Within PBE, Sc₂RuIn (No. 225) is found to have a net magnetic moment of 0.00 μB per atom.
CaIBr (No. 14) was studied in r2SCAN+rVV10, where its net magnetic moment equals 0.00 μB per atom.
Within r2SCAN, TlAlO₂ (No. 62) is found to have a net magnetic moment of 0.00 μB per atom.
Within r2SCAN, fluorite-type PtSn₂ is found to have a net magnetic moment of 0.00 μB per atom.
Pb₃IF₅ (No. 129) was studied in r2SCAN+rVV10, where its net magnetic moment equals 0.00 μB per atom.
Within r2SCAN+rVV10, TlNbOF₄ (No. 40) is found to have a net magnetic moment of 0.00 μB per atom.
Ba₂NH (No. 164) was studied in r2SCAN+rVV10, where its net magnetic moment equals 0.00 μB per atom.
SrSbH (P21/m) was studied in r2SCAN, where its net magnetic moment equals 0.00 μB per atom.
Within r2SCAN, pseudowollastonite (CaSiO3) (C2/c) is found to have a net magnetic moment of 0.00 μB per atom.
Within r2SCAN, ScOs2Sb (Fm-3m) is found to have a net magnetic moment of 0.00 μB per atom.
Sr₂InGe₂ (No. 127) was studied in PBEsol, where its net magnetic moment equals 0.00 μB per atom.
ThPtSn (Pnma) was studied in r2SCAN, where its net magnetic moment equals 0.00 μB per atom.
LuBN (Cmcm) was studied in PBE, where its net magnetic moment equals 0.00 μB per atom.
Within r2SCAN+rVV10, InGa₂Se₃ (No. 63) is found to have a net magnetic moment of 0.00 μB per atom.
AcPd2Cd2 (I4/mmm) was studied in r2SCAN, where its net magnetic moment equals 0.00 μB per atom.
Within r2SCAN, WTc₄ (No. 87) is found to have a net magnetic moment of 0.00 μB per atom.
Na2MgPb (P63/mmc) was studied in r2SCAN, where its net magnetic moment equals 0.00 μB per atom.
Within r2SCAN, Rb₂UHfO₆ (No. 123) is found to have a net magnetic moment of 0.00 μB per atom.
Within r2SCAN, ScSBr (No. 59) is found to have a net magnetic moment of 0.00 μB per atom.
MoZnGa₄ (No. 139) was studied in r2SCAN, where its net magnetic moment equals 0.00 μB per atom.
HgPt₄S₅ (No. 13) was studied in r2SCAN+rVV10, where its net magnetic moment equals 0.00 μB per atom.
Pb₂ZnTe₃ (No. 160) was studied in r2SCAN, where its net magnetic moment equals 0.00 μB per atom.
Within r2SCAN+rVV10, clinoenstatite-type MgGeO₃ is found to have a net magnetic moment of 0.00 μB per atom.
Within r2SCAN, Rb₂Bi₂O₅ (No. 55) is found to have a net magnetic moment of 0.00 μB per atom.
Within r2SCAN, Li3OCl (Pm-3m) is found to have a net magnetic moment of 0.00 μB per atom.
Within r2SCAN+rVV10, PbBiScSe₄ (No. 10) is found to have a net magnetic moment of 0.00 μB per atom.
Within r2SCAN+rVV10, Pt5Bi8I3 (C2/m) is found to have a net magnetic moment of 0.00 μB per atom.
Within r2SCAN, Na₂GeO₃ (No. 36) is found to have a net magnetic moment of 0.00 μB per atom.
PtSnS (No. 29) was studied in HSE06, where its net magnetic moment equals 0.00 μB per atom.
Within r2SCAN, NaAu(IO₃)₄ (No. 1) is found to have a net magnetic moment of 0.00 μB per atom.
ordered TeI₀.₇₅Cl₀.₂₅ (No. 6) was studied in optB86b-vdW, where its net magnetic moment equals 0.00 μB per atom.
Within HSE06, CsSbO(OH)₄ (No. 2) is found to have a net magnetic moment of 0.00 μB per atom.